Simulation summary

According to r2SCAN+rVV10, the reaction As-Se + HCl → As-Cl + H-Se of one molecule with one As-Se bond in a-As2Se3 (at one 2.4 Å bond picked as typical, with the attacked As bonded to 3 Se, and the leaving Se to 1 Se and 1 As at an angle of 97° to the bond, before the molecule comes) (remark: a learned potential made the glass) has a Bader charge on the attacked As atom of 0.50 e and a Bader charge q(Se) of the leaving atom of -0.19 e.